First-principles data

BiCuO3 (space group P21/c), at 600 K / r2SCAN / cubic anharmonic force as a percentage of the harmonic force at classical thermal displacements 22 / four-phonon percentage of the total scattering rate of heat-carrying phonons 14 / percentage contribution of tunneling to thermal conductivity 21
SnCdAg2Se3S (space group #8) / r²SCAN+rVV10 / percent a-axis strain at 1% volumetric strain 0.37 / percentage b-axis strain at 1% volumetric strain 0.34 / Δc/c (%) per 1% ΔV/V 0.34